{"formula": "a-SiO2 with OH:Si = 1:6 (Si36O75H6 cell)", "case": "reaction Si-OH + HBr → Si-Br + H2O of one molecule with one Si-OH bond, at one 1.62 Å bond picked for a low product, with the attacked Si bonded to 4 O, and the leaving O to 1 H and 1 Si at an angle of 118° to the bond, in the product", "xc": "r2SCAN+rVV10", "remark": "the glass is a bond-switching model", "distance from the attacked Si to the molecule's Br [Å]": 2.20}
{"formula": "porous organosilicate glass (SiCOH) with two methyl groups to three Si (modelled as Si27C18O45H54)", "case": "reaction Si-CH3 + HBr → Si-Br + CH4 of one molecule with one Si-CH3 bond, at one 1.84 Å bond picked as typical, with the attacked Si bonded to 3 O and 1 C, and the leaving C to 3 H and 1 Si at angles of 110°, 111° and 111° to the bond, in the product", "xc": "r2SCAN+rVV10", "remark": "the glass is a bond-switching model", "distance from the attacked Si to the molecule's Br [Å]": 2.20}